DFT results

## Ag-substituted Σ5 (310)[001] STGB (Al site) of CsCl-type RuAl, solute coverage of 1.18 nm⁻²
RPBE results
remark: not checked against measurements
E_seg at the most stable site vs. the same site type in bulk RuAl (negative if bound): -1.62 eV